Simulation summary

| compound | symmetry | system | functional | ¹⁷O Fermi contact term [MHz] | anisotropic ¹⁷O hyperfine coupling constant b (A∥ = a + 2b) [MHz] | ¹⁷O nuclear quadrupole coupling e²Qq/h [MHz] | Voronoi spin population of the atom [electrons] |
|---|---|---|---|---|---|---|---|
| monoclinic HfO₂ | P2₁/c, no. 14 | La-Zr pair (La_{Hf}–Zr_{Hf}), charge 0, spin 1/2, about C1 symmetry, nucleus: O with 2 Hf at 2.04 to 2.10 Å, 1 O at 2.09 Å and 1 La at 2.36 Å, with the most spin | PBEsol on HSE06 geometries | -35.7 | -67.1 | -6.33 | 0.418 |
| monoclinic ZrO₂ | P2₁/c, no. 14 | Pd dopant on a Zr site (Pd_{Zr}), charge -3, spin 1/2, about C1 symmetry, nucleus: O with 2 Zr at 1.95 to 2.06 Å and 1 Pd at 2.09 Å, 2.09 Å from the atom with the most spin | DD-PBE0 on HSE06 geometries | -45.7 | -6.22 | -1.74 | 0.041 |